optB88-vdW gives Si substituting for Al in Ti4Al2CN (space group P-3m1) (1 in 8) a density of electronic states g(E) within roughly 0.4 eV on either side of the Fermi level of 0.422 states/eV per atom. PET-OMAD-S (machine-learned potential) predicts that the (010) surface of Ga2AlPAs2 (space group Imm2) (11.9 Å film) has a surface energy γ of 0.6 J/m^2.